First-principles data

Task: estimate the PBEsol on HSE06 geometries result for the complex formed by an interstitial oxygen atom and nitrogen on a lattice site in Si (silicon) (charge 0, spin 1/2, about C1 symmetry, nucleus: Si with 3 Si at 2.32 to 2.33 Å, with the most spin) (remark: the isotropic part lacks core polarization).
Answer: isotropic ²⁹Si hyperfine coupling a -164 MHz and axial ²⁹Si hyperfine coupling b (A∥ = a + 2b) -47.9 MHz